AlN, Sb_N center, charge +3, spin 3/2, about C3v symmetry, nucleus: Sb with 4 Al at 2.54 to 2.55 Å, part of the defect and with the most spin by DD-PBE0 on HSE06 geometries (remark: the ground state is unsure; the isotropic part lacks core polarization) => isotropic part of the ¹²¹Sb hyperfine tensor 33.1 MHz, ¹²¹Sb dipolar hyperfine coupling T (A∥ = a_iso + 2T) -8.68 MHz